DFT results

Rb3KIn4Sb4H4 (space group R3m) / r²SCAN / energy of mixing from KInSbH and RbInSbH in the R3m structure: 0.355 meV/atom